Computed values

We ran PBEsol ΔSCF on r²SCAN+rVV10 geometries on a surface Ti atom (bonded to 5 N, and to Al of the adsorbate; 0.1 Å below the adsorbate-free surface's top heavy atom) beside the adsorbed product of the step AlMe3 → AlMe2* + Me* on pristine TiN(100) (at a coverage of 0.86/nm²) (remark: its lab check passed, but had no case like this; the program warned about the relaxation's electronic state; the product may have lower forms) and found that its core-level Ti 2p3/2 binding-energy shift (relative to the substrate's own line) is -0.13 eV.
When a surface Ti atom (bonded to 5 O, and to F of the adsorbate; 1.2 Å below the adsorbate-free surface's top heavy atom; one of 2 alike) beside reacted MoF6 (split into F4MoO (with O from the slab, on O and Ti) and 2 × F (on Ti)) on clean (110) face of TiO$_{2}$ in the rutile structure (at a coverage of 0.87/nm²) is calculated with HSE06 ΔSCF on r²SCAN+rVV10 geometries (remark: its lab check passed, but had no case like this; other products may be lower; less sure for a transition metal in a compound), the core-level Ti 2p3/2 binding-energy shift (relative to the substrate's own line) is -0.07 eV.
We ran r²SCAN ΔSCF on r²SCAN+rVV10 geometries on a Ti atom (bonded to 4 Cl, and to 2 O of the surface) of intact adsorbed TiCl4 on clean amorphous Al$_{2}$O$_{3}$ surface (at a coverage of 0.90/nm²) (remark: not checked against measurements; one small patch, and a learned potential made the glass; at best metastable, as a reacted form is lower; less sure, as electrons probably drifted into a level that the hole pulls down; less sure for a transition metal in a compound) and found that its core-level Ti 2p3/2 binding-energy shift (relative to Ti bonded to 4 Cl in gaseous TiCl4) is -0.81 eV and its final-state (screening) part of the Ti 2p3/2 shift (relative to Ti bonded to 4 Cl in gaseous TiCl4) is -1.35 eV.
When a Ti atom (in C6H18N3Ti; bonded to 3 N, and to 3 N of the surface) of reacted Ti(NMe2)4 (split into C6H18N3Ti (on N and Si) and C2H6N (on Si)) on bare β-Si3N4(0001) (coverage 0.67 per nm²) is calculated with r²SCAN ΔSCF on r²SCAN+rVV10 geometries (remark: not checked against measurements; the surface is metastable, as it has a lower form; other products may be lower; less sure, as electrons probably drifted into a level that the hole pulls down; less sure for a transition metal in a compound), the core-level Ti 2p3/2 binding-energy shift (relative to Ti bonded to 4 N in gaseous Ti(NMe2)4) is 1.74 eV and the final-state (screening) part of the Ti 2p3/2 shift (relative to Ti bonded to 4 N in gaseous Ti(NMe2)4) is -1.76 eV.